We ran r²SCAN+rVV10 on HfCl4 adsorbed on bare rutile SnO2(110) (coverage 0.78 per nm², intact) (remark: partly dissociated, with a bond stretched by over 18%; at best metastable, as a reacted form is lower in r2SCAN+rVV10) and found that its closest bonding distance of adsorbate Cl to surface Sn is 2.47 Å, its closest bonding distance of adsorbate Hf to surface O is 2.08 Å and its largest change in Hf–Cl bond distance upon adsorption is 0.431 Å.